First-principles data

threefold-coordinated Si atom with one dangling bond and three C neighbours, near the interface between SiO2 and 4H-SiC(11-20), d = 0.8 Å into 4H-SiC from interface 2
functional: HSE06
remark: one site in one model
total spin moment in charge state +1: 0.00 Bohr magnetons
shortest bond length of the Si atom, to C, charge state +1: 1.79 Å
IAO partial charge on Si (charge state +1): 1.18 e

interstitial O atom in the vicinity of the a-Al2O3/a-InGaZnO4 interface, 1.5 Å deep in the amorphous InGaZnO4 measured from interface #1, number of bonds: 1 to O for charge +2 e, 1 to Al and 1 to Ga for charge -2 e
functional: HSE06
remark: one site in one model
total spin moment in charge state +1: 1 Bohr magnetons
d_min of the O atom (bond to O, q = +1): 1.301 Å
IAO partial charge on O (charge state +1): -0.15 e
peak single-atom spin from Hirshfeld population analysis, on O, in the +1 charge state: 0.52 Bohr magnetons

missing O atom with N added, near the boundary of amorphous SiO2 on amorphous InGaZnO4, at a depth of 1.2 Å in amorphous InGaZnO4 from interface 2
functional: HSE06
remark: one site in one model
total spin moment in charge state +3: 2 Bohr magnetons
shortest bond length of the N atom, to O, charge state +3: 1.239 Å
IAO partial charge on N (charge state +3): -0.08 e
peak single-atom spin from Hirshfeld population analysis, on N, in the +3 charge state: 1.11 Bohr magnetons

an O vacancy near the interface of SiO2 on the polar faces of GaN, 1.8 Å into the amorphous SiO2 from interface 2, the N face, (000-1), of GaN against SiO2, at a site bonded to 1 Ga + 1 Si
functional: HSE06
remark: one site in one model; the defect moves or rebonds away from this site
total spin moment in charge state +1: 1 Bohr magnetons
shortest distance between neighbouring atoms across the vacancy, Si-Ga, charge state +1: 2.93 Å
peak single-atom spin from Hirshfeld population analysis, on Ga, in the +1 charge state: 0.38 Bohr magnetons

an adatom of Pd on free-standing monolayer 1T-SnS2
functional: HSE06
remark: such sites, shapes and spins missed their lab check
net spin polarization N_↑ − N_↓ in the +2 charge state: 0.0 Bohr magnetons
Pd–S bond length to the nearest neighbor (q = +2): 2.31 Å
Pd height above the top atomic layer in charge state +2: 0.31 Å
Bader charge of Pd for the defect in charge state +2: 0.32 e
net spin polarization N_↑ − N_↓ in the +1 charge state: 1 Bohr magnetons
Pd–S bond length to the nearest neighbor (q = +1): 2.32 Å

missing O atom with H added, near the boundary of amorphous HfO2 on amorphous In2O3, at a depth of 1.3 Å in amorphous In2O3 from interface 1
functional: HSE06
remark: one site in one model; the passivant doesn't stay bonded at the defect; its depth differs with its charge
total spin moment in charge state +3: 0.00 Bohr magnetons
shortest bond length of the H atom, to O, charge state +3: 0.989 Å
IAO partial charge on H (charge state +3): 0.36 e

an O vacancy near the interface of amorphous Al2O3 on amorphous InGa3Zn2O8, 2.4 Å into the amorphous InGa3Zn2O8 from interface 1, at a site bonded to 2 Ga + 2 Zn
functional: HSE06
remark: one site in one model
total spin moment in charge state 0: 0.00 Bohr magnetons
shortest distance between neighbouring atoms across the vacancy, Ga-Zn, charge state 0: 2.43 Å

Si on Ga's site in free-standing monolayer GaS
functional: HSE06
remark: such sites, shapes and spins missed their lab check
net spin polarization N_↑ − N_↓ in the +1 charge state: 0.0 Bohr magnetons
Si–S bond length to the nearest neighbor (q = +1): 2.18 Å
Bader charge of Si for the defect in charge state +1: 1.76 e
net spin polarization N_↑ − N_↓ in the 0 charge state: 1 Bohr magnetons
Si–S bond length to the nearest neighbor (q = 0): 2.21 Å
Bader charge of Si for the defect in charge state 0: 1.41 e